First-principles data

Nb3WMo2Co7 (space group R3m), Ag substituting for Mo (8-fold site), 1 in 8; DFT-PBEsol; lattice constant a 4.746 Å; c-axis lattice parameter 25.51 Å; average distance from the impurity site to the 8 nearest atoms 2.659 Å; atomic volume change ΔΩ/Ω_0 0.268 %